PET-MAD-S 1.6 (machine-learned potential) run on molybdenum tungsten nitride (MoW2N3) (P-62c) finished: c44 = 93.95 GPa, ν_VRH = 0.326, v_L (polycrystal) = 5.988 km/s, polycrystalline transverse sound velocity = 3.045 km/s, elastic Debye temperature θ_D = 470.1 K
DFT-PBEsol run on Mo-Co compound MoCo2 (Fd-3m), on the lattice of NbCo2 finished: c44 = 116.2 GPa, maximum local spin moment = 0.843 μ_B, ν_VRH = 0.279, v_L (polycrystal) = 6.162 km/s, polycrystalline transverse sound velocity = 3.410 km/s, elastic Debye temperature θ_D = 491.0 K
PET-MAD-S 1.6 (machine-learned potential) run on Al3As2Sb (P3m1) finished: c44 = 31.92 GPa, ν_VRH = 0.261, empirical-model Hv = 5.247 GPa, v_L (polycrystal) = 5.251 km/s, polycrystalline transverse sound velocity = 2.986 km/s, elastic Debye temperature θ_D = 337.8 K
Stillinger-Weber (force field) run on cadmium mercury zinc telluride (CdHgZnTe3) (P3m1) finished: c44 = 14.52 GPa, ν_VRH = 0.330, v_L (polycrystal) = 3.261 km/s, polycrystalline transverse sound velocity = 1.645 km/s, elastic Debye temperature θ_D = 173.2 K
SevenNet-0 (machine-learned potential) run on Cd2SbBr (P3m1) finished: c44 = 5.00 GPa, ν_VRH = 0.405, v_L (polycrystal) = 2.760 km/s, polycrystalline transverse sound velocity = 1.105 km/s, elastic Debye temperature θ_D = 112.7 K
SevenNet-0 (machine-learned potential) run on strontium hafnium tantalum oxide (Sr3Hf2TaO9) (P-3m1) finished: c44 = 90.31 GPa, ν_VRH = 0.302, v_L (polycrystal) = 5.843 km/s, polycrystalline transverse sound velocity = 3.113 km/s, elastic Debye temperature θ_D = 430.0 K
PET-MAD-S 1.6 (machine-learned potential) run on zirconium oxide (ZrO2) (P4_2/nmc) finished: c44 = 24.84 GPa, ν_VRH = 0.331; vs lab value: Poisson's ratio = 0.31 (298 K, partially stabilised with 3 mol% Y2O3)
PET-MAD-S 1.6 (machine-learned potential) run on Al5GaAs6 (P31m) finished: c44 = 31.96 GPa, ν_VRH = 0.257, empirical-model Hv = 5.993 GPa, v_L (polycrystal) = 5.541 km/s, polycrystalline transverse sound velocity = 3.171 km/s, elastic Debye temperature θ_D = 369.2 K